Q: What does B3LYP-D4/C-PCM give for the first transition state in the aqueous cleavage of the Ge-O bond of Ge(GeH3)2(OH)-OGeH3 (a cluster model of germanium's native oxide) by HF2⁻ (3 further explicit waters, etchant at 1 mol/L, associative path; at this point: Ge-F forms and H transfer)?
A: The Ge-O distance (bond to the leaving group) is 1.856 Å, the magnitude of the imaginary frequency is 50 cm-1, the Ge-F distance (forming bond) is 2.796 Å and the angle between the forming bond and the bond to the leaving group is 162 degrees.

Q: What does r²SCAN give for an O atom (bonded to 1 Ga and 2 Zn at 1.82 to 2.04 Å) in amorphous Ga-Zn-O with Ga:Zn = 1:1 (defect-free quenched configuration #7) (remark: such values missed their lab check; a learned potential made the glass)?
A: The quadrupole coupling C_Q of ¹⁷O is 5.26 MHz and the field-gradient asymmetry η is 0.51.

Task: estimate the one-shot HSE06 on r²SCAN+rVV10 orbitals and geometries result for a polar o-phase (Pca21) Hf0.5Zr0.5O2 (100) film with 6 layers of metal ions and vacuum on both sides (c as polar axis, alternating Hf and Zr planes, 1×2 cell, no passivation, 2 Dy for Hf with 1 O vacancy per cell of 51 Å², dopants in the sub-surface cation layer at the face lower in vacuum level before doping) (remark: the same calculation in r2SCAN+rVV10 missed its lab check; the doped film is only metastable; the doped film is only metastable with the dopants in the middle; includes a rearrangement of a face with the dopants in the middle).
Answer: segregation energy from the film's middle (negative if favorable) -0.042 eV per Dy

Q: What does HISS give for a tungsten dopant on a hafnium site complexed with the hydrogen interstitial in ordered Hf0.5Zr0.5O2 [Pc] (total magnetization (μB): 1 for q = +2, 2 for q = +1, metastable minimum for q = +1) (remark: the pair isn't bound at some charges; the host also self-traps holes; from an extrapolated curve; such barriers missed their lab check, and real ones can be far lower)?
A: The classical capture barrier from the configuration-coordinate curves (hole capture at charge +1) is 1.99 eV.

Q: What does rev-vdW-DF2 give for the reaction WCl6* + H* → WCl5* + HCl* on the W(110) surface (remark: this method missed its lab check; only an estimate, as no saddle converged; further bonds break past the saddle)?
A: The activation barrier from the separately adsorbed reactants is 0.51 eV.

Q: What does ωB97M-V/SMD//B3LYP-D4 give for the aqueous cleavage of the Si-O bond of SiF-O at a corner of the cube Si8O12, whose other corners bear H (a cluster model of SiO2) by HF2⁻ (microsolvated by 3 extra waters, 1 mol/L etchant, associative route) (remark: this method missed its lab check)?
A: The electronic energy of the third intermediate relative to the separated reactants (adduct) is -57.3 kJ/mol, the electronic energy of the fourth transition state relative to the separated reactants (Si-O breaks) is -52.3 kJ/mol and the electronic energy of the product complex relative to the separated reactants is -83.6 kJ/mol.

Task: estimate the r²SCAN result for an In atom (bonded to 6 O; 3.75 Å from the defect) at an O vacancy with one H 3.5 Å away (charge -1; as H on metal; the missing O was bonded to 3 In and 1 Ga; the metals nearest to the vacant site are In at 1.6 Å, In at 1.8 Å, In at 2.2 Å, Zn at 3.5 Å and Ga at 3.6 Å) in am-InGaZnO4 (remark: such values missed their lab check, which had only other elements; a learned potential made the glass; metals trap two of the electrons, and in HSE06 such forms are almost never as stable as charge +1; the sign means little, as η is near 1).
Answer: quadrupole coupling C_Q of ¹¹⁵In 92 MHz and field-gradient asymmetry η 0.94

Q: What does finite-field PBEsol give for those unreacted Ge-H bonds that were held in place (3 per cell) around the step Si-H* + HfCl4 → Si-HfCl3* + HCl on hydrogen-covered (100) face of Si0.5Ge0.5 (2×1 phase, one H bound to each dimer atom) (simulation cell of 1.2 nm²) (remark: not checked against measurements; one random arrangement of the alloy; the product may have lower forms; each bond is taken as a local mode)?
A: The summed infrared intensity of their stretches (after the step, field normal to the surface) is 40 km/mol.

Task: estimate the optB88-vdW//rev-vdW-DF2 result for the reaction AlH(CH3)2* → Al(CH3)2* + H* on Al-terminated θ-CuAl2(001) precovered with 2.2 Me-amd per nm² (1.83 nm² cell, Me-amd: N,N'-dimethylacetamidinate) (remark: this method puts whole depositions too far uphill; the layer has a lower arrangement that the search missed).
Answer: reaction energy (each species adsorbed separately) 0.41 eV

Task: estimate the HSE06 on r²SCAN geometries result for an O atom (bonded to 2 In and 1 Ga; 2.83 Å from the defect) at interstitial H (charge -1; as H on metal; nearest metals In at 1.8 Å, In at 2.1 Å, Zn at 3.0 Å, In at 3.1 Å and In at 3.4 Å) in amorphous In-Ga-Zn oxide (In:Ga:Zn = 4:1:1) (remark: such values missed their lab check; a learned potential made the glass; usually not the lowest form at this charge).
Answer: quadrupole coupling C_Q of ¹⁷O 4.52 MHz

Q: What does rev-vdW-DF2//r²SCAN+rVV10 give for the reaction OH(surface) + HF(g) → F(surface) + H2O(g) on OH-terminated Si(111) face (OH:Si = 1:1 in the top layer) after 2.6 OH per nm² are replaced by F (cell area 1.15 nm²) (remark: r2SCAN+rVV10 missed its lab check on metals)?
A: The mean reaction energy (from zero up to this coverage) is -0.30 eV and the mean reaction energy (from 0.9 per nm² up to this coverage) is -0.30 eV.

Q: What does HISS give for V_O with H and F added, near the amorphous Al2O3/amorphous InGaZnO4 interface (5.1 angstroms inside the Al2O3 (amorphous) from interface 1) (remark: one site in one model; a nearby site is lower; a lower state of another sort isn't counted; a lower structure may be missing; not checked against measurements)?
A: The binding energy (positive if bound) relative to a free H atom and a free F atom (charge +2 before and after) is 9.13 eV, the binding energy (positive if bound) relative to a free H atom and a free F atom (Fermi level at the VBM of amorphous InGaZnO4) is 9.13 eV, the binding energy (positive if bound) relative to a free H atom and a free F atom (Fermi level at mid-gap of amorphous InGaZnO4) is 9.13 eV and the binding energy (positive if bound) relative to a free H atom and a free F atom (Fermi level at the CBM of amorphous InGaZnO4) is 9.13 eV.